DFT results

PBE run on reidite (ZrSiO4) (I41/a), +0.5% biaxial strain in the (001) plane finished: ΔE vs. the undeformed cell = 0.620 meV per atom, average of the two in-plane principal stresses (tension taken as positive) = 2.262 GPa
CHGNet 0.3.0+D3(BJ) (machine-learned potential) run on 4H-zinc(II) sulfide, under biaxial strain of +3% in the (0001) plane finished: ΔE vs. the undeformed cell = 14.24 meV per atom, average of the two in-plane principal stresses (tension taken as positive) = 3.757 GPa
rev-vdW-DF2 run on TaCl2I2 (Immm, no. 71), applied [010]–[100] shear of +4.5% finished: ΔE vs. the undeformed cell = 1.721 meV per atom, shear stress component = 0.372 GPa
SevenNet-0 (machine-learned potential) run on CuAu-ordered Ga0.5Al0.5N (P-4m2, no. 115), applied [110]–[001] shear of +4.5% finished: ΔE vs. the undeformed cell = 10.04 meV per atom, shear stress component = 6.407 GPa
PBE+D3(BJ) run on WSSe (P-6m2, no. 187), under biaxial strain of +3% in the (0001) plane finished: ΔE vs. the undeformed cell = 25.36 meV per atom, average of the two in-plane principal stresses (tension taken as positive) = 7.153 GPa
PBE+D3(BJ) run on Bi2Sb4Se2Te7 (Cm), +3% biaxial strain in the (100) plane finished: ΔE vs. the undeformed cell = 11.71 meV per atom, average of the two in-plane principal stresses (tension taken as positive) = 1.817 GPa
PBE run on HfSnS2Se2, sheet, -3% uniaxial strain in its plane, at right angles to a shortest lattice vector finished: ΔE vs. the undeformed cell = 6.111 meV per atom, σ2D (uniaxial, tensile positive) = -1.303 N/m
PBE+D3 run on CsBa2PI2 (P-6m2, no. 187), applied [0001]–[11-20] shear of +2.25% finished: ΔE vs. the undeformed cell = 0.793 meV per atom, shear stress component = 0.251 GPa